We ran HISS+SOC on Ag2HgSnS2TeSe (space group Cm) and found that its mixing energy relative to Ag2HgSnS2Se2 and Ag2HgSnS2Te2 in the Fmm2 structure is -0.304 meV per atom.